Simulation summary

Compound & Space group & System & Theory & Remark & Result \\
\hline
rhombohedral V$_{3}$Cr$_{3}$Ge$_{2}$ & R32, No. 155 & - & PET-OMat-S (machine-learned potential) & without LO-TO splitting & top optical phonon 302 cm-1 \\
tetragonal Ti$_{2}$InSi & P4/mmm, No. 123 & lattice parameters set to Ti$_{2}$InGa values & PET-OMAD-S (machine-learned potential) & - & elastic constant C44 59.87 GPa; Poisson's ratio (Hill average) 0.333; longitudinal speed of sound in a polycrystal 5.100 km/s; transverse speed of sound in a polycrystal 2.553 km/s; elastic Debye temperature 333.1 K \\
tetragonal Na$_{2}$Sc$_{2}$As$_{2}$O & I4/mmm, No. 139 & - & r²SCAN & - & lattice constant a 4.297 Å; lattice constant c 15.12 Å; density 3.589 g/cm³; mean distance to the nearest neighbour 2.509 Å; shortest distance from Sc to its first shell of neighbours 2.148 Å; longest distance from Sc to its first shell of neighbours 2.148 Å \\
triclinic C$_{4}$H$_{8}$N$_{2}$O$_{2}$Se & P$\bar{1}$, No. 2 & -1% (010) biaxial strain & DD-r2SCANH & - & theoretical band gap 4.90 eV \\
LuCoGaO4 & Cm & at 3 GPa & r²SCAN & - & lattice constant a 5.842 Å; lattice constant b 3.369 Å; lattice constant c 8.564 Å; density 7.442 g/cm³; mean distance to the nearest neighbour 1.970 Å; shortest distance from Co to its first shell of neighbours 1.969 Å \\
orthorhombic CoNiZrSi$_{2}$ & F222, No. 22 & - & PBEsol & - & volume 13.3 Å³/atom \\
V10FeCo & I4/mmm & - & SevenNet-0 (machine-learned potential) & - & energy of formation -0.08 eV/atom \\
MnPd11 & Immm & spins alternating (001) planes & PBEsol & - & net moment 0.00 μB/atom \\
rhombohedral LiAlS$_{2}$ & R$\bar{3}$m, No. 166 & - & PET-OMat-S (machine-learned potential) & - & lowest optical phonon at the zone centre (negative if imaginary) -199.2 cm⁻¹ \\
tetragonal MgSc$_{2}$Ru & P4/mmm, No. 123 & - & PBEsol+DMFT & - & theoretical band gap 0.00 eV \\
Mg4RhPdGe2 & P-6m2 & - & PET-OMat-S (machine-learned potential) & - & shear modulus (Hill average) 47.20 GPa; Young's modulus (Hill average) 118.8 GPa; elastic constant C11 173.2 GPa; elastic constant C12 80.72 GPa; elastic constant C13 36.00 GPa; elastic constant C33 117.2 GPa \\
tetragonal Sr$_{2}$Pd$_{4}$As$_{3}$Sb & P$\bar{4}$m2, No. 115 & - & PET-MAD-S 1.6 (machine-learned potential) & - & lowest optical phonon at the zone centre (negative if imaginary) 37.54 cm⁻¹ \\
tetragonal Nb$_{8}$Ti & I4/mmm, No. 139 & -3.6% (100) biaxial strain & r²SCAN & - & volume 17.3 Å³/atom \\
cubic NbPt$_{2}$ & Fd$\bar{3}$m, No. 227 & lattice parameters set to NbNi$_{2}$ values & WC & - & density of states within about 0.2 eV of the Fermi level 0.775 states/eV per atom \\
AgZnTe2 & Amm2 & - & PBEsol & - & energy of formation -0.13 eV/atom \\
monoclinic Ca$_{3}$Ag$_{2}$AsP$_{3}$ & Cm, No. 8 & - & LDA & - & density of states within about 0.2 eV of the Fermi level 0.433 states/eV per atom \\
trigonal Li$_{2}$HfF$_{6}$ & P$\bar{3}$1m, No. 162 & P = 3 GPa & PBEsol & - & static permittivity 8.7 \\
rhombohedral PtCu$_{5}$Al & R3m, No. 160 & - & HSE06 & - & volume 13.1 Å³/atom \\
VNi7 & Fm-3m & +3% biaxial strain in the (001) plane & LDA & - & density of states within about 0.2 eV of the Fermi level 1.324 states/eV per atom; spin polarisation near the Fermi level -22.51 %; largest spin moment on one atom 0.363 μB \\
rhombohedral K$_{4}$NiP$_{2}$ & R$\bar{3}$m, No. 166 & lattice parameters set to K$_{4}$PtP$_{2}$ values & HSE06 & - & theoretical band gap 1.62 eV \\
monoclinic Ni$_{3}$Cu$_{2}$Al & C2/m, No. 12 & - & PBEsol & without LO-TO splitting & top optical phonon 336 cm-1 \\
tetragonal Hf$_{6}$Ga$_{2}$Si & P4/mmm, No. 123 & - & MACE-MPA-0 (machine-learned potential) & without LO-TO splitting & top optical phonon 495 cm-1 \\
trigonal SrCoPdO$_{6}$ & P$\bar{3}$1m, No. 162 & - & HSEsol & - & largest spin moment on one atom 1.197 μB \\
orthorhombic Ga$_{4}$AlP$_{2}$As$_{3}$ & Imm2, No. 44 & -2.4% (010) biaxial strain & PET-MAD-S 1.6 (machine-learned potential) & - & energy relative to the unstrained cell 12.35 meV/atom; mean in-plane stress, positive in tension -3.911 GPa \\